Simulation summary

| Compound | System | Method | Remark | 0 K emission peak width (FWHM) for capture of a VBM hole by the -1 charge state [eV] |
|---|---|---|---|---|
| baddeleyite-type HfO₂ | pair made of an interstitial H atom and F at the O position (Hᵢ–F_O), O site with Hf coordination number 3 and average bond distance 2.08 Å, supercell moment 0 μB for charge 0, 1 μB for charge -1 | DD-r2SCAN | one charge is never the lowest (negative U); the host also self-traps holes; such values missed their lab check | 0.55 |